[r²SCAN] Ag1 Al1 S4 Sn1 (space group P4₃22, no. 95), (211) face (remark: perhaps lowered by a distortion): surface energy = 0.5 J/m2
[r²SCAN] Be5 Hf1 (space group P6/mmm, no. 191), (10-11) face: surface energy = 2.8 J/m2